First-principles data

LAK on r2SCAN geometries predicts that an In atom (bonded to 6 O; 3.58 Å from the defect) at interstitial H (charge +1; as a hydroxyl; nearest metals Zn at 2.4 Å, In at 2.6 Å, Ga at 2.6 Å, In at 2.8 Å and In at 2.9 Å) in non-crystalline InGaZnO<sub>4</sub> formed by cooling at 270 kelvin per picosecond (remark: such values missed their lab check, which had only other elements; a learned potential made the glass) has a ¹¹⁵In quadrupolar coupling constant C_Q of -91 MHz.